r2SCAN+U+rVV10 gives C4H6Mn2O6 (P21/c) an average spin moment per Mn atom including induced moments of 5 μB.
r2SCAN+U predicts that Al₂CaF₄H₂MnNa₂O₁₀P₂ (P1̄) has an average spin moment per Mn atom including induced moments of 5 μB.
r²SCAN gives Sc2InGa (P4/mmm) an average spin moment per Sc atom including induced moments of 0.42 μB.
r2SCAN+U predicts that F₆Ni₂Pd (P4₂/mnm) has an average spin moment per Ni atom including induced moments of 2 μB and an average spin moment per Pd atom including induced moments of 2 μB.
r²SCAN gives Sr3Co2IrO9 (C2) an average spin moment per Co atom including induced moments of 3.64 μB and an average spin moment per Ir atom including induced moments of 2.9 μB.
r²SCAN gives Cr₃GaSe₈Zn₂ (R3̄m) an average spin moment per Cr atom including induced moments of 3 μB.
r²SCAN predicts that Ca₂Na₃O₆Rh (C2/m) has an average spin moment per Rh atom including induced moments of 2 μB.
r²SCAN predicts that Na2Mn2SnS6 (C2/m) has an average spin moment per Mn atom including induced moments of 3.94 μB.
r²SCAN predicts that Ca₃CoN₃ (P6₃/m) has an average spin moment per Co atom including induced moments of 3.87 μB.
r²SCAN predicts that Cr₂IrNi (P4/mmm) has an average spin moment per Cr atom including induced moments of 2.3 μB.
r²SCAN gives Y5Tc2O12 (C2/m) an average spin moment per Tc atom including induced moments of 1.59 μB.
r2SCAN+rVV10 predicts that Cl₁₂GeRb₄Rh (P4/mmm) has an average spin moment per Rh atom including induced moments of 1 μB.
r²SCAN gives Br₆Cu₂MnNa (C2/c) an average spin moment per Mn atom including induced moments of 3.99 μB.
r²SCAN predicts that MnCr2Se4 (Fd-3m) has an average spin moment per Mn atom including induced moments of 5 μB and an average spin moment per Cr atom including induced moments of 3 μB.
r²SCAN gives CoSiZr (Pnma) an average spin moment per Co atom including induced moments of 0.81 μB.
r²SCAN predicts that GdBi2O4Cl (P4/mmm) has an average spin moment per Gd atom including induced moments of 7 μB.